According to optPBE-vdW, a (110)-oriented slab of Cr3Pd2 intermetallic (thickness ≈ 8 Å) has a calculated band gap Eg of 0.00 eV.

At the HSE06 level, Ca3MgNb2N6 [P1] shows a calculated band gap Eg of 2.77 eV.

According to PBEsol, a (100) slab of HfNb2N (hafnium niobium nitride) [P4/nmm] (4.9 Å thin film) has a calculated band gap Eg of 0.00 eV.

At the BEEF-vdW level, CoCuCr2O8 (cobalt copper chromium oxide) [C2/m] shows a calculated band gap Eg of 0.17 eV.

At the HSE06 level, HfTaAg intermetallic [P4/nmm] shows a calculated band gap Eg of 0.00 eV.

According to HSE06, a (100) slab of SrLa4Pt4 intermetallic [I4/m] (14.3 Å thin film) has a calculated band gap Eg of 0.00 eV.

According to r2SCAN, ordered Cd3SnS2Te0.5Se1.5 [Fmm2] has a calculated band gap Eg of 0.00 eV.

At the HSE06 level, a (101) slab of Ir2Rh intermetallic [P4/mmm] (10.5 Å thin film) shows a calculated band gap Eg of 0.00 eV.

Experiment gives bulk MnCu2Al (Heusler, Fm-3m) a band gap of 0 eV (metallic, no gap). At the PBEsol+DMFT level, a (110)-oriented MnCu2Al Heusler alloy surface (4.1 Å thin film) shows a calculated band gap Eg of 0.00 eV.

At the HSE06 level, Y2Pt6P (yttrium platinum phosphide) [R-3m] shows a calculated band gap Eg of 0.00 eV.

According to HSE06, the (10-10) surface of Ta2CoAl3 [P63/mmc] (8.8 Å film) has a calculated band gap Eg of 0.00 eV.

According to HSE06, a (001) slab of RhPtPd4 intermetallic [C2/m] (12.6 Å thin film) has a calculated band gap Eg of 0.00 eV.

According to HSE06, the (10-10) surface of AgMnSe2 [P-3m1] (6.5 Å film) has a calculated band gap Eg of 0.00 eV.

According to HSE06, a (001) slab of Hf2O (hafnium oxide) [Pnnm] (7.9 Å thin film) has a calculated band gap Eg of 0.00 eV.

According to BEEF-vdW, TaCuZn2 intermetallic [Cmmm] has a calculated band gap Eg of 0.00 eV.

According to HSE06, a (100) slab of SrNbIr intermetallic [P4/nmm] (11.3 Å thin film) has a calculated band gap Eg of 0.00 eV.

According to HSE06, Sr3Pd3GaSn2 intermetallic [Amm2] has a calculated band gap Eg of 0.00 eV.

According to HSE06, a (010)-oriented Y6CuSe3S2 surface [C2/m] (11.9 Å thin film) has a calculated band gap Eg of 0.00 eV.

At the PBEsol level, Mg3Y3CuSi2 [P-62m] shows a calculated band gap Eg of 0.00 eV.

According to HSE06, a (11-20) slab of HfTi2MoN4 (hafnium titanium molybdenum nitride) [P-3m1] (7.3 Å thin film) has a calculated band gap Eg of 0.00 eV.

At the GW (G0W0@r²SCAN) level, a two-dimensional crystal of SnZnTe2 (tin zinc telluride) [P6_3mc] (2 ML) shows a calculated band gap Eg of 1.02 eV.

According to M08-HX, Zn2HgS3 (zinc mercury sulfide) [Cmc2_1] has a calculated band gap Eg of 4.67 eV.

According to BEEF-vdW, the (10-10) surface of NiAuIn2 [P-3m1] (7.2 Å film) has a calculated band gap Eg of 0.00 eV.

According to HSE06, ordered Ge0.5Si0.5O2 [Pmmm] has a calculated band gap Eg of 5.30 eV.